Simulation summary

* rutile-type iron difluoride, wavelength: 193: HSE06 with independent particles α_HSE06(193 nm) 3.70 per μm, independent-particle optical dielectric constant from the HSE06 band structure 2.28, Abbe number from the HSE06 band structure 68.1